zinc-blende cadmium selenide (ε_biax = +2% in the (110) plane) was studied in DFT-PBEsol, where its computed minimum vertical band gap equals 0.317 eV. Experimentally, unstrained CdSe (sphalerite, F-43m) has a band gap of 1.7 eV (300 K, direct).
Within TASK, Cd1 Pb2 S3 (Immm) (with the lattice vectors of MgPb2S3) is found to have a computed minimum vertical band gap of 2.208 eV.
Within DFT (LDA), RbTlIn2Cl4 (P2/m) is found to have a computed minimum vertical band gap of 2.033 eV.
Within hybrid DFT (HSE06), ramsdellite titanium dioxide (Pnma) is found to have a computed minimum vertical band gap of 4.270 eV. In the lab, TiO2 (anatase, I41/amd) shows a smallest direct gap of 3.5 eV.
Hg1 I1 In1 (F-43m) was studied in hybrid DFT (HSE06), where its computed minimum vertical band gap equals 2.447 eV.
I1 La1 Te1 (P4/nmm) was studied in PBEsol+D3(BJ), where its computed minimum vertical band gap equals 0.460 eV.
Within r2SCAN+D3(BJ)-ATM, Cd2 S3 Se2 Zn3 (Imm2) ((010) biaxial strain, ε∥ = +3%, ε⊥ = 0) is found to have a computed minimum vertical band gap of 1.470 eV.
Li5HF4 (R-3m) (+3% biaxial strain in the (0001) plane) was studied in hybrid DFT (HSE06), where its computed minimum vertical band gap equals 6.956 eV.
MgPb2Sn2Te5 (Imm2) was studied in DFT (LDA), where its computed minimum vertical band gap equals 0.545 eV.
Within HSE12+SOC, Lu1 S4 Ta1 (C2/c) (+1% strain applied along the [001] axis) is found to have a computed minimum vertical band gap of 1.701 eV, a strain energy per atom of 0.893 meV per atom and a longitudinal stress in uniaxial tension (+) or compression (−) of 1.367 GPa.
Within RS-DDH, Cl1 I1 Tl2 (Amm2) (ε_biax = +1% in the (001) plane) is found to have a computed minimum vertical band gap of 2.668 eV.
Cd1 Pb2 Se1 Te2 (Imm2) was studied in hybrid DFT (HSE06), where its computed minimum vertical band gap equals 1.432 eV.